According to r²SCAN, gallium (#63) (remark: not checked against measurements; the lattice has imaginary phonons at 295 K in one or more functionals) has a ρ₀λ product along a (constant mean free path approximation) of 8.35 ×10⁻¹⁶ Ω m², a (ρ₀λ)_b, constant mean free path of 8.21 ×10⁻¹⁶ Ω m², a ρ₀λ product along c (constant mean free path approximation) of 5.67 ×10⁻¹⁶ Ω m² and a directionally averaged resistivity–mean free path product, constant-λ approximation of 7.18 ×10⁻¹⁶ Ω m². At the r²SCAN + SOC level, Sn3AlZr5 (#193) (r2SCAN-optimized geometry) shows a ρ₀λ product along a (constant mean free path approximation) of 38.3 ×10⁻¹⁶ Ω m², a ρ₀λ product along c (constant mean free path approximation) of 12.5 ×10⁻¹⁶ Ω m² and a product of bulk resistivity and electron mean free path ρ0λ (constant λ, conductivity averaged over directions) of 22.7 ×10⁻¹⁶ Ω m². At the r²SCAN + SOC level, In3Rh2Ti3 (#189) (r2SCAN-optimized geometry) shows a ρ₀λ product along a (constant mean free path approximation) of 44.8 ×10⁻¹⁶ Ω m², a ρ₀λ product along c (constant mean free path approximation) of 16.0 ×10⁻¹⁶ Ω m² and a product of bulk resistivity and electron mean free path ρ0λ (constant λ, conductivity averaged over directions) of 28.0 ×10⁻¹⁶ Ω m². According to GGA-PBEsol, CuTiGe (#62) (DFT-r2SCAN optimised structure, b0 < a0 < c0) has a ρ₀λ product along a (constant mean free path approximation) of 13.0 ×10⁻¹⁶ Ω m², a (ρ₀λ)_b, constant mean free path of 27.6 ×10⁻¹⁶ Ω m², a ρ₀λ product along c (constant mean free path approximation) of 24.3 ×10⁻¹⁶ Ω m² and a product of bulk resistivity and electron mean free path ρ0λ (constant λ, conductivity averaged over directions) of 19.4 ×10⁻¹⁶ Ω m².